DFT results

Task: estimate the harmonic transition-state theory on RPBE//rev-vdW-DF2 result for the reaction CH3CHCH2* → CH3CHCH* + H* on Al/Cu-terminated θ-CuAl2(101).
Answer: lg(k_rev/s⁻¹) at 300 °C, site-normalised, unit coverages 1.4 and log₁₀ of the surface reaction probability per collision from the gas phase at 300 °C -15.7

Task: estimate the harmonic transition-state theory on RPBE//rev-vdW-DF2 result for the elementary step AlHCl2* + * → AlCl2* + H* on Co(0001) (remark: no saddle, as the path falls straight to the products).
Answer: lg(k_rev/s⁻¹) at 300 °C, site-normalised, unit coverages 4.8 and log₁₀ of the surface reaction probability per collision from the gas phase at 300 °C 0.0

Q: What does harmonic transition-state theory on RPBE//rev-vdW-DF2 give for the reaction Al(CH3CH(CH2)CH3)3* + ZrCp2Cl2* → Al(CH3CH(CH2)CH3)3Cl* + ZrCp2Cl* on Al-terminated D023-ZrAl3(110) (remark: a reactant or product has no intact minimum)?
A: The lg(k_rev/s⁻¹) at 300 °C, site-normalised, unit coverages is -7.8.

Task: estimate the harmonic transition-state theory on r2SCAN+rVV10//rev-vdW-DF2 result for Si3H8* → SiH3SiHSiH3* + H* over RuSi(110) in the CsCl structure type, Ru/Si-terminated, carrying 6.2 CO/nm² (0.97 nm² cell) (remark: the same calculation in rev-vdW-DF2 missed its lab check on clean surfaces' barriers; an adsorbed state may be short-lived; the barrier may be too high, as the path starts above the reactants' lowest state).
Answer: lg(k_rev/s⁻¹) at 300 °C, site-normalised, unit coverages 3.4

Q: What does harmonic transition-state theory on RPBE//rev-vdW-DF2 give for the reaction MoCp(CO)2(NO)* → Mo(cyclo[CCHCHCHCH])(CO)2(NO)* + H* on Mo(321) (remark: an adsorbate's ring lies on the surface, and has nearly left its metal; it probably has a faster way to split)?
A: The lg(k_rev/s⁻¹) at 300 °C, site-normalised, unit coverages is -2.7.

Task: estimate the harmonic transition-state theory on RPBE//rev-vdW-DF2 result for the step from cyclo[CH(O)CHCH2CH2CHCH]* and O* (initial state) to cyclo[CH(O)CHCHCH2CHCH]* and OH* (final state) on the Rh(100) facet (remark: a lower minimum than the products' lies just after the saddle).
Answer: lg(k_rev/s⁻¹) at 300 °C, site-normalised, unit coverages -1.5

Q: What does harmonic transition-state theory on rev-vdW-DF2 give for cleavage of oxygen from surface-bound MoOCl3, with MoCl3 and O both staying adsorbed, on Mo5Si3(110) terminated by silicon (remark: this method missed its lab check on barriers; the barrier may be far too high, as the path may not begin at the reactant's lowest pose)?
A: The lg(k_rev/s⁻¹) at 300 °C, site-normalised, unit coverages is -3.6 and the log₁₀ of the surface reaction probability per collision from the gas phase at 300 °C is 0.0.

Q: What does harmonic transition-state theory on rev-vdW-DF2 give for the elementary step Mo(C6H6)2(NH3)* → Mo(C6H6)2* + NH3* on the Mo/N termination of β-Mo2N(001) (remark: this method missed its lab check on barriers; an adsorbed state has a lower form, perhaps behind a barrier; the program warned about an electronic state; a lower minimum than the products' lies just after the saddle; no saddle, as the path falls straight to the products)?
A: The lg(k_rev/s⁻¹) at 300 °C, site-normalised, unit coverages is 13.1.

Task: estimate the harmonic transition-state theory on r2SCAN+rVV10//rev-vdW-DF2 result for the reaction AlH(CH3)2* → Al(CH3)2* + H* on Al-terminated Al3Ta(110) precovered with 3.6 N(CH3)2 per nm² (1.4 nm² cell) (remark: the same calculation in rev-vdW-DF2 missed its lab check on clean surfaces' barriers; the layer rearranges into a higher form than its reference, and a lower one may exist).
Answer: lg(k_rev/s⁻¹) at 300 °C, site-normalised, unit coverages 6.7

Task: estimate the harmonic transition-state theory on RPBE//rev-vdW-DF2 result for the cleavage of CH3CH2OH* into CH3CHOH* and H* on the (0001) face of ruthenium predosed with 1.9 chd per square nanometre (1.59 nm² cell, chd: 1,3-cyclohexadiene).
Answer: lg(k_rev/s⁻¹) at 300 °C, site-normalised, unit coverages 6.1

Q: What does harmonic transition-state theory on rev-vdW-DF2 give for the step Ir(1,5-COD)(Cp)* + O* ⟶ Ir(cyclo[CCH2CH2CHCHCH2CH2CH])(Cp)* + OH* on the (211) surface of Ir (cod: 1,5-cyclooctadiene) (remark: this method missed its lab check on barriers; the barrier may be far too high, as the path may not begin at the reactant's lowest pose)?
A: The lg(k_rev/s⁻¹) at 300 °C, site-normalised, unit coverages is -16.7.

Q: What does harmonic transition-state theory on r2SCAN+rVV10//rev-vdW-DF2 give for SiI3OCH(CH3)2* → CH3CH(CH3)O* + SiI3* on the Si-terminated C49-TiSi2(021) surface (a < c < b) (remark: the same calculation in rev-vdW-DF2 missed its lab check on barriers; the surface itself rearranges; an adsorbate has partly split; only an estimate, as no saddle converged; further bonds break past the saddle)?
A: The lg(k_rev/s⁻¹) at 300 °C, site-normalised, unit coverages is -3.7.

Q: What does harmonic transition-state theory on RPBE//rev-vdW-DF2 give for Si3H8* → SiH3SiH2* + SiH3* on NbSi2(10-12) with Si termination and a CH3 precoverage of 7.8 per nm² (1.53 nm² cell) (remark: the surface itself rearranges; the layer rearranges into a higher form than its reference, and a lower one may exist; the saddle has no imaginary mode on a rigid slab; may include a further rebuilding of the surface; further bonds break past the saddle)?
A: The lg(k_rev/s⁻¹) at 300 °C, site-normalised, unit coverages is 1.2.

Q: What does harmonic transition-state theory on optB88-vdW//rev-vdW-DF2 give for the reaction Ni(tmeda)(CH3)Cl* + H* → Ni(tmeda)Cl* + CH4* on Al-terminated Ni2Al3(10-11) (tmeda: tetramethylethylenediamine) (remark: the same calculation in rev-vdW-DF2 missed its lab check on barriers; the barrier may be far too high, as the path may not begin at the reactant's lowest pose; only an estimate, as no saddle converged; further bonds break past the saddle)?
A: The lg(k_rev/s⁻¹) at 300 °C, site-normalised, unit coverages is -14.1.

Q: What does harmonic transition-state theory on RPBE//rev-vdW-DF2 give for the reaction CCHCHCC* → CHCHC* + C2* on Si/Ti-terminated Ti5Si3(0001) (remark: the program warned about an electronic state; an adsorbed atom has sunk below the surface)?
A: The lg(k_rev/s⁻¹) at 300 °C, site-normalised, unit coverages is -12.8.

Q: What does harmonic transition-state theory on RPBE//rev-vdW-DF2 give for the reaction SiH3CH3* → SiH2CH3* + H* on Si-terminated tetragonal MoSi2(112) precovered with 5.6 I per nm² (1.24 nm² cell) (remark: the layer rearranges into a higher form than its reference, and a lower one may exist; the surface itself rearranges; the barrier may be far too high, as the path may not begin at the reactant's lowest pose; the search may have missed a lower arrangement of the layer)?
A: The lg(k_rev/s⁻¹) at 300 °C, site-normalised, unit coverages is 6.1.

Task: estimate the harmonic transition-state theory on r2SCAN+rVV10//rev-vdW-DF2 result for SiH3Cl* → SiH2Cl* + H* on Ni/Si-terminated NiSi(111) with 8.6 preadsorbed CO per nm² (1.16 nm² cell) (remark: the same calculation in rev-vdW-DF2 missed its lab check on clean surfaces' barriers; the surface itself rearranges; the layer rearranges into a higher form than its reference, and a lower one may exist).
Answer: lg(k_rev/s⁻¹) at 300 °C, site-normalised, unit coverages 2.7

Q: What does harmonic transition-state theory on r2SCAN+rVV10//rev-vdW-DF2 give for the reaction Al(N(CH3)2)2(Cp)* → Al(N(CH3)2)(Cp)* + N(CH3)2* on Al/Cu-terminated η2-CuAl(001) (axes b < c < a) (remark: the same calculation in rev-vdW-DF2 missed its lab check on barriers)?
A: The lg(k_rev/s⁻¹) at 300 °C, site-normalised, unit coverages is 9.9 and the log₁₀ of the surface reaction probability per collision from the gas phase at 300 °C is 0.0.

Q: What does harmonic transition-state theory on r2SCAN+rVV10//rev-vdW-DF2 give for the reaction acac* + N2H4* → Hacac* + NH2NH* on Pt(111) (Hacac: acetylacetone (enol), acac: acetylacetonate) (remark: the same calculation in rev-vdW-DF2 missed its lab check on barriers)?
A: The lg(k_rev/s⁻¹) at 300 °C, site-normalised, unit coverages is 9.1.

Q: What does harmonic transition-state theory on RPBE//rev-vdW-DF2 give for Ti(CH3CH(CH3)O)4(a) → Ti(CH3CH(CH3)O)3(a) + CH3CH(CH3)O(a) on TiN(100), N/Ti-terminated?
A: The lg(k_rev/s⁻¹) at 300 °C, site-normalised, unit coverages is 0.9.

Task: estimate the harmonic transition-state theory on r2SCAN+rVV10//rev-vdW-DF2 result for the reaction Al(CH3)2(Cp)* → Al(CH3)2* + (Cp)* on Al/Ru-terminated RuAl(110) (remark: the same calculation in rev-vdW-DF2 missed its lab check on barriers; the slab's lower magnetic state isn't used; further bonds break past the saddle).
Answer: lg(k_rev/s⁻¹) at 300 °C, site-normalised, unit coverages 6.8 and log₁₀ of the surface reaction probability per collision from the gas phase at 300 °C 0.0

Q: What does harmonic transition-state theory on optB88-vdW//rev-vdW-DF2 give for the Ir(CH2CHCH)* → Ir* + CH2CHCH* step on an IrSi(011) surface (b < a < c) terminated by Si and precovered with 15.3 Si atoms per nm² (1.57 nm² cell) (remark: the same calculation in rev-vdW-DF2 missed its lab check on clean surfaces' barriers; the surface itself rearranges; an adsorbed state may be short-lived; the layer is metastable; the barrier may be too low, as DFT didn't follow the whole path; may be too fast, as any rise to the separated fragments isn't counted)?
A: The lg(k_rev/s⁻¹) at 300 °C, site-normalised, unit coverages is 3.8.

Q: What does harmonic transition-state theory on r2SCAN+rVV10//rev-vdW-DF2 give for the dissociation of adsorbed SiI3CH3 to adsorbed CH3 and SiI3 on Sc/Si-terminated ScSi(010) (c < a < b setting) (remark: the same calculation in rev-vdW-DF2 missed its lab check on barriers; it probably has a faster way to split; only an estimate, as no saddle converged; a reactant or product has no intact minimum)?
A: The lg(k_rev/s⁻¹) at 300 °C, site-normalised, unit coverages is -5.7.

Q: What does harmonic transition-state theory on r2SCAN+rVV10//rev-vdW-DF2 give for the reaction Ni(tmeda)(CH3)Cl* → Ni(tmeda)Cl* + CH3* on Al-terminated NiAl(100) (tmeda: tetramethylethylenediamine) (remark: the same calculation in rev-vdW-DF2 missed its lab check on barriers; the saddle has no imaginary mode on a rigid slab)?
A: The lg(k_rev/s⁻¹) at 300 °C, site-normalised, unit coverages is -1.5.